Computed values

According to r²SCAN ΔSCF, a complex of a substitutional Sb impurity and a substitutional Zn impurity in Si (charge -1, atom: Si with 1 Zn at 2.32 Å and 3 Si at 2.33 to 2.34 Å, 2.3 Å from the defect) (remark: such values missed their lab check; one k-point can split like atoms by about 0.3 eV; the frozen core may make Si's shifts 10 to 20% too large) has a Si 2p core-level shift relative to the perfect crystal of -1.00 eV, an initial-state contribution to the Si 2p core-level shift relative to the perfect crystal of -0.98 eV and a core-hole screening component of the silicon 2p XPS chemical shift vs. the defect-free crystal of -0.02 eV.
At the r²SCAN ΔSCF on HSE06 geometries level, a Si atom (bonded to 4 C at 1.88 to 1.89 Å; 6.4 Å into the 4H-SiC from the interface at the C face (000-1) of 4H-SiC) in a stack of nitrided SiO2/4H-SiC (polar faces) (remark: atoms' shifts narrowly missed their lab check; one small model of the interface; the frozen core made Si's shifts 12% too large in test molecules) shows a Si 2p core-electron binding energy shift (ΔCEBE), with the 4H-SiC interior average set to zero of 0.01 eV.